We ran HSE on IrCoCuAl (F-43m) and found that its density of states within about 0.2 eV of the Fermi energy is 0.296 states/eV per atom, its spin polarisation of the electronic states near the Fermi level is -22.49 %, its GH is 67.24 GPa, its Hill Young's modulus EH is 179.4 GPa, its single-crystal elastic constant C11 is 220.8 GPa and its single-crystal elastic constant C12 is 160.1 GPa.
We ran GGA-PBEsol on NbZr3CN3 (No. 25) (remark: doubtful: the k-mesh, or the interpolation on it, may be too coarse) and found that its density of states within about 0.2 eV of the Fermi energy is 0.330 states/eV per atom.
We ran r²SCAN on MgZn2Al3 (No. 65) and found that its density of states within about 0.2 eV of the Fermi energy is 0.334 states/eV per atom, its GH is 36.06 GPa, its Hill Young's modulus EH is 93.54 GPa, its Poisson's ratio νH in the Hill approximation is 0.297, its aggregate compressional wave velocity VP is 5.591 km s⁻¹ and its vt (polycrystal) is 3.005 km s⁻¹.
We ran r²SCAN on YMgGa (No. 186) (at a pressure of 4 GPa) and found that its density of states within about 0.2 eV of the Fermi energy is 0.317 states/eV per atom.